First-principles data

| Compound | Symmetry | Functional | Mean atomic volume [Å³/atom] |
|---|---|---|---|
| As1 Cl1 S1 | P2_1/m | vdW-DF3-opt1 | 22.7 |